1. Mg₆NbO₈ in Pmma, orthorhombic: DFT-r2SCAN incompressibility 158 GPa
2. Cr₈AlSi₃B₈ in Immm, orthorhombic: DFT-PBEsol incompressibility 276 GPa
3. ScZrN₂ in P4/mmm, tetragonal: DFT-r2SCAN incompressibility 242 GPa
4. Ni₃IrZn₄ in P4/mmm, tetragonal: DFT-r2SCAN incompressibility 183 GPa
5. CoSb₃ in Im-3, cubic: DFT-r2SCAN incompressibility 92 GPa; vs measured: bulk modulus = 90 GPa (skutterudite)
6. Ge₂Te₃ in P1, triclinic: r2SCAN+rVV10 incompressibility 12 GPa
7. MgSi₄N₆ in P2₁/m, monoclinic: DFT-r2SCAN incompressibility 91 GPa
8. Mn2HF3 in P42/m: r2SCAN+U incompressibility 78 GPa
9. SrYTi₂O₆ in Pc, monoclinic: r2SCAN+U incompressibility 177 GPa
10. V₃BeN in Cmcm, orthorhombic: DFT-r2SCAN incompressibility 230 GPa
11. ZnCo₃S₄ in I-42m, tetragonal: DFT-r2SCAN incompressibility 74 GPa
12. ZnIn(AsO₄)F₂ in Pna2₁, orthorhombic: DFT-r2SCAN incompressibility 88 GPa
13. CuBe₂CoO₄ in P6₃/mmc, hexagonal: r2SCAN+U incompressibility 212 GPa
14. NH4LiZnBr4 in Pna21: DFT-r2SCAN incompressibility 10 GPa
15. Ti₇Si₄N₁₃ in R-3m, rhombohedral: DFT-PBEsol incompressibility 111 GPa
16. TiMoRuTe in P4/nmm, tetragonal: DFT-r2SCAN incompressibility 200 GPa